## AlB2 in P6/mmm, hexagonal, uniaxial strain ∥ [0001]: +1%
DFT-LDA results
wavenumber of the lowest-lying optical phonon at the Brillouin zone centre (negative if imaginary): 292.1 cm-1